{"formula": "amorphous InGaZnO4 (cooled at 3 K/ps)", "case": "O atom (bonded to 3 In; 3.98 Å from the defect) at interstitial H (charge +1; as a hydroxyl; nearest metals Ga at 2.3 Å, Ga at 2.7 Å, In at 2.8 Å, Zn at 2.9 Å and In at 3.0 Å)", "xc": "r²SCAN", "remark": "such values missed their lab check; a learned potential made the glass; includes a lasting rearrangement of the glass", "¹⁷O quadrupole coupling constant (C_Q) [MHz]": 4.70, "asymmetry ηQ of the quadrupole coupling tensor": 0.53}